First-principles data

When LuScP2O8 in I-4m2 is calculated with PET-OMAD-S (machine-learned potential), the transverse speed of sound in a polycrystal is 3.836 km/s and the elastic Debye temperature is 572.9 K.
We ran PET-OMAD-S (machine-learned potential) on silver indium gallium telluride (Ag₂InGaTe₄) in I4̄, tetragonal and found that its transverse speed of sound in a polycrystal is 1.661 km/s and its elastic Debye temperature is 175.5 K.
We ran PET-OMAD-S (machine-learned potential) on sodium lithium sulfide (NaLiS) in F4̄3m, cubic and found that its transverse speed of sound in a polycrystal is 2.556 km/s and its elastic Debye temperature is 319.7 K.
When BeZnSeTe in R3m (-2% biaxial strain in the (0001) plane) is calculated with PBEsol, the transverse speed of sound in a polycrystal is 2.551 km/s and the elastic Debye temperature is 304.6 K.
When cesium rubidium fluoride (Cs₃RbF₄) in Pm3̄m, cubic is calculated with PET-OMAD-S (machine-learned potential), the transverse speed of sound in a polycrystal is 1.600 km/s and the elastic Debye temperature is 180.8 K.
When intermetallic RePt in Pmma, orthorhombic is calculated with PBE, the transverse speed of sound in a polycrystal is 2.513 km/s and the elastic Debye temperature is 339.1 K.
We ran PBEsol on gallium aluminum nitride (GaAlN₂) in P3m1, trigonal and found that its transverse speed of sound in a polycrystal is 4.868 km/s and its elastic Debye temperature is 725.5 K.
When Ti3Ru2Os in P-3m1 is calculated with PET-OMAD-S (machine-learned potential), the transverse speed of sound in a polycrystal is 3.219 km/s and the elastic Debye temperature is 441.4 K.
When MgZn3Te4 in P-43m is calculated with PBEsol, the transverse speed of sound in a polycrystal is 1.936 km/s and the elastic Debye temperature is 209.4 K.
We ran PBEsol on rubidium lithium iodide (RbLiI₂) in P4/mmm, tetragonal and found that its transverse speed of sound in a polycrystal is 1.366 km/s and its elastic Debye temperature is 133.1 K.
When NaLi3H4 in Pm-3m is calculated with PBE, the transverse speed of sound in a polycrystal is 5.608 km/s and the elastic Debye temperature is 854.2 K.
When CuAg3I4 in P-43m is calculated with vdW-DF, the transverse speed of sound in a polycrystal is 0.921 km/s and the elastic Debye temperature is 92.93 K.
When Al₂PAs in I4̄2d, tetragonal is calculated with PBEsol, the transverse speed of sound in a polycrystal is 3.724 km/s and the elastic Debye temperature is 442.8 K.
We ran PBEsol on zinc blende cadmium monosulfide and found that its transverse speed of sound in a polycrystal is 1.899 km/s and its elastic Debye temperature is 218.9 K. Measurements on CdS (P63mc) find a Debye temperature of 215 K (from elastic constants, low-temperature limit, T = 0). Measurements on CdS (wurtzite, P63mc) find a transverse speed of sound of 1.84 km/s.
When strontium calcium fluoride (SrCaF₄) in P4/mmm, tetragonal is calculated with PBEsol, the transverse speed of sound in a polycrystal is 3.100 km/s and the elastic Debye temperature is 421.3 K. As measured, Ca0.5Sr0.5F2 (alloy, Fm-3m) has a Debye temperature of 346 K (diffraction, X-ray Debye-Waller factor).
When SrCa3F8 in Pm-3m is calculated with PBEsol, the transverse speed of sound in a polycrystal is 3.316 km/s and the elastic Debye temperature is 457.6 K.
When hafnium vanadium boride (Hf₂VB₆) in R3̄m, rhombohedral is calculated with PET-OMAD-S (machine-learned potential), the transverse speed of sound in a polycrystal is 4.702 km/s and the elastic Debye temperature is 736.7 K.
When Li₄BrCl₃ in Pm3̄m, cubic is calculated with PET-OMAD-S (machine-learned potential), the transverse speed of sound in a polycrystal is 2.889 km/s and the elastic Debye temperature is 369.3 K.
We ran PBEsol on cadmium mercury sulfide (Cd₃HgS₄) in P4̄3m, cubic and found that its transverse speed of sound in a polycrystal is 1.750 km/s and its elastic Debye temperature is 201.0 K.
We ran PET-OMAD-S (machine-learned potential) on Zn₂TeSe in P4̄m2, tetragonal and found that its transverse speed of sound in a polycrystal is 2.136 km/s and its elastic Debye temperature is 242.5 K.
When intermetallic IrRh₃ in Pm3̄m, cubic is calculated with PET-OMAD-S (machine-learned potential), the transverse speed of sound in a polycrystal is 3.585 km/s and the elastic Debye temperature is 494.9 K.
When zinc blende germanium carbide in F4̄3m, cubic is calculated with PBEsol, the transverse speed of sound in a polycrystal is 5.080 km/s and the elastic Debye temperature is 730.1 K.
When Ag₂BrCl in P4/mmm, tetragonal is calculated with PBEsol, the transverse speed of sound in a polycrystal is 1.215 km/s and the elastic Debye temperature is 147.5 K.
When L12 Cu3Pd in Pm-3m is calculated with PET-OMAD-S (machine-learned potential), the transverse speed of sound in a polycrystal is 2.348 km/s and the elastic Debye temperature is 341.2 K. As measured, Cu3Pd (Fm-3m) has a Debye temperature of 323 K (calorimetric, disordered).
We ran PET-OMAD-S (machine-learned potential) on NaLiSe in F-43m and found that its transverse speed of sound in a polycrystal is 1.996 km/s and its elastic Debye temperature is 237.3 K.
We ran LDA on Ca₄SeO₃ in Pm3̄m, cubic and found that its transverse speed of sound in a polycrystal is 4.161 km/s and its elastic Debye temperature is 539.3 K.
When Rb₄Br₃Cl in Pm3̄m, cubic is calculated with PET-OMAD-S (machine-learned potential), the transverse speed of sound in a polycrystal is 1.496 km/s and the elastic Debye temperature is 146.5 K.
We ran PBEsol on SrGaGeH in P3m1, trigonal (biaxially strained by +0.5% in the (0001) plane) and found that its transverse speed of sound in a polycrystal is 2.862 km/s and its elastic Debye temperature is 353.8 K.
When CaCdC₂O₆ in R3̄, rhombohedral is calculated with PET-OMAD-S (machine-learned potential), the transverse speed of sound in a polycrystal is 2.918 km/s and the elastic Debye temperature is 428.5 K.
When Ga2AlP2Sb in I-4m2 is calculated with PBEsol, the transverse speed of sound in a polycrystal is 3.105 km/s and the elastic Debye temperature is 362.4 K.
We ran PBEsol on CuAu-ordered InGaP₂ in P4̄m2, tetragonal (biaxially strained by -1.5% in the (001) plane) and found that its transverse speed of sound in a polycrystal is 2.965 km/s and its elastic Debye temperature is 350.1 K.
We ran PET-OMAD-S (machine-learned potential) on Si₃GeO₈ in Immm, orthorhombic and found that its transverse speed of sound in a polycrystal is 6.224 km/s and its elastic Debye temperature is 1015 K.